We ran B3LYP-D4/C-PCM with no outer waters on the water-solvated [Ga(NO3)3(H2O)3] complex (octahedral, singlet, ligand bound by 3 O; ligand, in any protonation state: nitrate) and found that its shortest bond length d(Ga–O) between the Ga centre and the ligand is 2.005 angstrom, its longest bond length from Ga to the ligand's O is 2.021 angstrom, its r_min(Ga–O_water) is 1.987 angstrom and its maximum Ga–O distance to coordinated water is 1.997 angstrom.